First-principles data

| Formula | System | Method | Remark | Thermochemical threshold energy at 0 K [eV] |
|---|---|---|---|---|
| OH⁻ formation from Y(OH)3 by gas-phase DEA with loss of neutral Y(OH)2 | - | B2GP-PLYP-D3(BJ)//ωB97X-D3(BJ) | not checked against measurements | 3.53 |
| gas-phase dissociative ionization e⁻ + AsH(NHMe)2 → AsH(NHMe)⁺ + NHMe + 2 e⁻ | - | PBE0-D3(BJ)//ωB97X-D3(BJ) | not checked against measurements | 9.56 |
| gas-phase dissociative ionization e⁻ + Rh(Me-amd)(CO)2 → Rh(CO)2 + Me-amd⁺ (rearranged) + 2 e⁻ | Me-amd: N,N'-dimethylacetamidinato | PBE0-D3(BJ)//ωB97X-D3(BJ) | not checked against measurements | 11.93 |
| OH⁻ formation from AsH(OH) by gas-phase DEA with loss of neutral AsH | - | B2GP-PLYP-D3(BJ)//ωB97X-D3(BJ) | not checked against measurements | 1.51 |
| gas-phase dissociative ionization e⁻ + Hf(iPr)Cl3 → Hf(iPr)Cl2 + Cl⁺ + 2 e⁻ | - | r2SCAN-D4//ωB97X-D3(BJ) | not checked against measurements | 18.49 |
| ion-pair production in the gas phase (e + ZrCl3(O2CH) → ZrCl2(O2CH)⁺ + Cl⁻ + e) | - | r2SCAN-D4//ωB97X-D3(BJ) | not checked against measurements | 8.19 |
| the gas-phase dissociative electron attachment e⁻ + GaEt2Cl → GaEt2 + Cl⁻ | - | r2SCAN-D4//ωB97X-D3(BJ) | not checked against measurements | 1.12 |
| Pt(OH)2 + O⁺ + 2e⁻ channel in the electron ionization of gas-phase PtO(OH)2 | - | ωB97M-V//ωB97X-D3(BJ) | not checked against measurements; a ground state's spin is unsure | 16.59 |
| gas-phase dissociative ionization e⁻ + SnMe(NH2)2 → Sn(NH2)2⁺ + CH3 + 2 e⁻ | - | B2GP-PLYP-D3(BJ)//ωB97X-D3(BJ) | not checked against measurements | 9.20 |
| the gas-phase dissociative electron attachment e⁻ + InMe2(OtBu) → InMe(OtBu)⁻ + CH3 | - | PBE0-D3(BJ)//ωB97X-D3(BJ) | not checked against measurements | 0.85 |
| the gas-phase ion-pair formation e⁻ + IrMeCl3 → IrMeCl2⁺ + Cl⁻ + e⁻ | - | B2GP-PLYP-D3(BJ)//ωB97X-D3(BJ) | not checked against measurements; a ground state's spin is unsure | 8.21 |
| gas-phase dissociative electron attachment e⁻ + GeH2(OMe) → GeH(OMe)⁻ + H | - | r2SCAN-D4//ωB97X-D3(BJ) | not checked against measurements | 1.12 |
| gas-phase dissociative electron attachment e⁻ + As(SiMe3)Cl2 → As(SiMe3)Cl⁻ + Cl | - | r2SCAN-D4//ωB97X-D3(BJ) | not checked against measurements | 1.57 |
| SiFBrI + I⁺ + 2e⁻ channel in the electron ionization of gas-phase SiFBrI2 | - | ωB97M-V//ωB97X-D3(BJ) | not checked against measurements | 13.35 |
| gas-phase dissociative ionization e⁻ + InMe3(OH2) → InMe2(OH2) + CH3⁺ + 2 e⁻ | - | ωB97M-V//ωB97X-D3(BJ) | not checked against measurements | 12.57 |
| reaction SiFCl2I(g) + e⁻ → SiFCl2(g) + I⁻(g) | - | ωB97M-V//ωB97X-D3(BJ) | not checked against measurements | 0.26 |